Compound & Symmetry & System & Theory & Remark & Result \\
\hline
V2TaAsS6 & Cm, No. 8 & 2D sheet, layer number N = 1 & rev-vdW-DF2 & doubtful: it includes the strain energy of another functional's geometry & formation energy -0.78 eV/atom \\
Mg4STe3 & P3m1 & Sb substituting for Te (site 2 of 3), 1 in 12 & PBE & doubtful: the moment doesn't fit the electron count, so bands are partly filled on this k-mesh & net spin moment of the cell 0.778 μB; largest spin moment on one atom 0.205 μB \\
3C-carborundum(1 1 0) & - & 7.7 Å layer with hydrogen surface passivation & LDA & - & electron affinity 3.31 eV \\
TaNbWVO8 & Pm, No. 6 & - & LDA & - & density 8.168 g/cm³; mean distance to the nearest neighbour 1.943 Å; lattice constant a 4.790 Å; lattice constant b 2.820 Å; lattice constant c 9.583 Å; β of the conventional cell 90.33 ° \\